Calculated properties

According to the study of a defect (r2SCAN+rVV10, against HSE06's band edges), Si on P's site in InAlP2 (I-42d) has a ΔE$_f$ of the defect at midgap under optimal growth conditions for its formation of 1.36 eV.
At the r2SCAN level, He$_\text{i}$ in Ta$_6$Ni$_9$Pt$_2$CuCd$_2$ (P4mm) shows an E$_{bind}$ (single He interstitial) of -1.84 eV, a lattice volume expansion due to a single helium interstitial of 22.4 Å³ and a change in the cell's net magnetic moment due to a single helium interstitial of 0.00 Bohr magnetons.